CaCl2F8 (space group P4/nbm)
functional: r2SCAN
D_calc: 2.36 g/cm³
crystal binding energy relative to isolated atoms: 2.66 eV/atom

K2AgNbO4 (space group Amm2)
functional: r2SCAN
hydrostatic piezoelectric strain constant: 31.1 pC/N
minimum principal piezoelectric strain coefficient for a field along the polar axis: -3.8 pC/N
highest piezoelectric charge constant in shear: 326.4 pC/N
max. thickness-shear k²: 80.0 %